Calculated properties

Formula & Case & Method & Remark & Centroid of the lowest minority-spin W d-derived conduction-band level above the VBM [eV] & Bottom of the lowest minority-spin W d level in the conduction band, above the valence band edge [eV] & top of the lowest W d level in the minority-spin channel of the conduction band above the valence band maximum [eV] & Filling of the lowest minority-spin W d level in the conduction band [%] & Percentage of the lowest minority-spin W d level in the conduction band residing on W [%] \\
\hline
W-doped InGaZnO4 (R3m, 4% of Zn sites, 4.9×10²⁰ cm⁻³) & Ga and Zn in separate layers, periodic neutral dopants, undoped r2SCAN lattice, site symmetry 3m, no SOC & DFT-r2SCAN & not checked against measurements & 4.22 & 4.15 & 4.33 & 0.0 & 53 \\